Calculated properties

At the PBEsol level, the band of the torsion of CH3 bonded to N (mixed with the skeletal bend at Hf bonded to Ge and three N; 3 modes per cell) at the reacting site after the step Ge-H* + Hf(NMe2)4 → Ge-Hf(NMe2)3* + HNMe2 on hydrogen-terminated germanium (100)-(2×1) with one hydrogen atom at each end of every dimer (supercell cross-section 1.3 nm²) (remark: not checked against measurements; the product may have lower forms; rough, from few k-points) shows a total in-plane IR intensity per cell (both components added) of 18 km/mol.